MnFe<sub>3</sub>Ni<sub>8</sub> (C2) by GGA-PBEsol -> average DOS within approximately ±0.4 eV of the Fermi level 0.953 states/eV per atom, spin polarisation near the Fermi level -38.08 %, largest local magnetic moment (spin contribution) 3.130 μB
ordered W<sub>0.75</sub>Mo<sub>0.25</sub>Ge<sub>0.5</sub>Si<sub>1.5</sub> (C2/m), Ga-for-Si substitution (GaSi) (next to 3 Mo, 5 Si and 2 W), sublattice concentration 1/18 by r²SCAN -> average DOS within approximately ±0.4 eV of the Fermi level 0.175 states/eV per atom
Zr6NO (R-3), neutral N vacancy, 32-atom cell by HSE -> average DOS within approximately ±0.4 eV of the Fermi level 0.426 states/eV per atom
Sr<sub>3</sub>RuO<sub>6</sub> (R-3) by r²SCAN+rVV10 -> average DOS within approximately ±0.4 eV of the Fermi level 0.363 states/eV per atom, spin polarisation near the Fermi level 98.40 %, largest local magnetic moment (spin contribution) 1.307 μB
LiPd<sub>2</sub> (Fd-3m), Ag-for-Li substitution (AgLi), sublattice concentration 1/8 by AM05 -> average DOS within approximately ±0.4 eV of the Fermi level 0.479 states/eV per atom
Cr2MoVO6 (R3) by GGA-PBEsol -> average DOS within approximately ±0.4 eV of the Fermi level 0.365 states/eV per atom, spin polarisation near the Fermi level -75.56 %, largest local magnetic moment (spin contribution) 1.803 μB
YV<sub>6</sub>Sn<sub>6</sub> (P6/mmm), In-for-Sn substitution (In<sub>Sn</sub>) (6-fold site), 16.7% In doping by HSE -> average DOS within approximately ±0.4 eV of the Fermi level 0.424 states/eV per atom
Ti<sub>2</sub>Rh<sub>4</sub>Ni<sub>2</sub>B (I4/mmm) by vdW-DF3-opt1 -> average DOS within approximately ±0.4 eV of the Fermi level 0.561 states/eV per atom
YNi<sub>4</sub>GaAl<sub>2</sub> (R-3m), neutral antisite Ga on the Ni sublattice (GaNi) (13-fold site), 32-atom host supercell by N12 (remark: doubtful: the average over energy may be far from the value at the Fermi level itself, and can even change the other way) -> average DOS within approximately ±0.4 eV of the Fermi level 0.516 states/eV per atom
La<sub>2</sub>Zn<sub>3</sub>GaGe<sub>4</sub> (P-4m2), neutral antisite Zn on the La sublattice (ZnLa), 30-atom host supercell by HSE -> average DOS within approximately ±0.4 eV of the Fermi level 0.231 states/eV per atom
PtSeTe (P3m1), Fe-for-Pt substitution (FePt) (site 2 of 4), 6.25% Fe doping by optB88-vdW -> average DOS within approximately ±0.4 eV of the Fermi level 0.385 states/eV per atom, spin polarisation near the Fermi level -5.92 %, total magnetic moment per cell 0.436 μB, largest local magnetic moment (spin contribution) 0.487 μB
La<sub>4</sub>CoBi<sub>2</sub> (Cmmm) by HSE -> average DOS within approximately ±0.4 eV of the Fermi level 0.541 states/eV per atom, arithmetic mean of the Voigt and Reuss shear moduli 17.14 GPa, VRH-averaged elastic modulus E 45.65 GPa, VRH Poisson's ratio 0.332, aggregate compressional wave velocity V<sub>P</sub> 2.919 km/s, aggregate shear-wave velocity V<sub>S</sub> 1.465 km/s
Y8CTe3S3 (R-3m), Se substituting for S, 1 in 6 by LDA -> average DOS within approximately ±0.4 eV of the Fermi level 0.464 states/eV per atom
Y<sub>3</sub>InN<sub>2</sub> (P6<sub>3</sub>/mmc) by r²SCAN+SOC -> average DOS within approximately ±0.4 eV of the Fermi level 0.339 states/eV per atom
AuSb<sub>4</sub>Te<sub>7</sub> (P-3m1), Bi-for-Sb substitution (BiSb) (site 2 of 2), sublattice concentration 1/12 by r²SCAN+rVV10 -> average DOS within approximately ±0.4 eV of the Fermi level 0.305 states/eV per atom
Sc<sub>3</sub>SnO (Pm-3m), C-for-O substitution (CO), sublattice concentration 1/8 by GGA-PBEsol -> average DOS within approximately ±0.4 eV of the Fermi level 0.878 states/eV per atom
Co<sub>3</sub>NiAs<sub>3</sub>S<sub>5</sub> (R3) by LDA -> average DOS within approximately ±0.4 eV of the Fermi level 0.540 states/eV per atom
Hf<sub>5</sub>Ga<sub>2</sub>C<sub>3</sub> (C2/m), neutral missing C atom (VC) (site 1 of 2), 30-atom host supercell by HSE -> average DOS within approximately ±0.4 eV of the Fermi level 0.264 states/eV per atom
ordered AgSn<sub>0.5</sub>Ge<sub>0.5</sub>Te<sub>2</sub> (Fmm2) by HSE12s -> average DOS within approximately ±0.4 eV of the Fermi level 0.063 states/eV per atom
AgCu<sub>4</sub>In (F-43m), neutral antisite Cu on the Ag sublattice (CuAg), 24-atom host supercell by HSEsol -> average DOS within approximately ±0.4 eV of the Fermi level 0.282 states/eV per atom
CaYAuSn (F-43m), Zr-for-Ca substitution (ZrCa), 25% Zr doping by HSE03 -> average DOS within approximately ±0.4 eV of the Fermi level 0.501 states/eV per atom
MnZnGa<sub>2</sub> (P4/mmm) by r²SCAN -> average DOS within approximately ±0.4 eV of the Fermi level 0.240 states/eV per atom, largest local magnetic moment (spin contribution) 3.348 μB
Ba<sub>2</sub>CoZnN (P4/mmm), Al-for-Zn substitution (AlZn), sublattice concentration 1/6 by r²SCAN+rVV10 -> average DOS within approximately ±0.4 eV of the Fermi level 0.601 states/eV per atom
Ti<sub>2</sub>Nb<sub>2</sub>CN<sub>3</sub> (C2/m) by vdW-DF2 -> average DOS within approximately ±0.4 eV of the Fermi level 0.361 states/eV per atom